r2SCAN+SOC run on Bi₃TeSe₃ (P2₁/m, no. 11) finished: mean density of states in a window of roughly ±0.4 eV centred on EF = 0.306 states/eV per atom
LDA run on Mg₂AgGeTe₄ (I4̄2m, no. 121) finished: mean density of states in a window of roughly ±0.4 eV centred on EF = 0.306 states/eV per atom
optPBE-vdW run on RuIrCu2Al8 (C222) finished: mean density of states in a window of roughly ±0.4 eV centred on EF = 0.387 states/eV per atom
PBEsol run on Nb₆FeRh (Pm3̄, no. 200), Ag_Rh, 1/4 substitution (remark: doubtful: the average over energy may be far from the value at the Fermi level itself, and can even change the other way) finished: mean density of states in a window of roughly ±0.4 eV centred on EF = 0.900 states/eV per atom
r2SCAN run on rock salt hafnium carbide (Fm3̄m, no. 225), Gd_Hf, 1/16 substitution finished: mean density of states in a window of roughly ±0.4 eV centred on EF = 0.151 states/eV per atom, spin polarization around the Fermi energy = 0.61 %, total magnetic moment per cell = 6.871 μB, maximum atom-resolved spin moment = 6.914 μB
PBEsol run on Hf6PtSn (Pm-3), Ag substituting for Pt, 1 in 4 finished: mean density of states in a window of roughly ±0.4 eV centred on EF = 0.911 states/eV per atom
r2SCAN run on MgTi2O4 (I41/amd) finished: mean density of states in a window of roughly ±0.4 eV centred on EF = 0.444 states/eV per atom, spin polarization around the Fermi energy = 76.64 %, maximum atom-resolved spin moment = 0.703 μB
r2SCAN run on YNi₄P₂ (P4₂/mnm, no. 136) finished: mean density of states in a window of roughly ±0.4 eV centred on EF = 0.694 states/eV per atom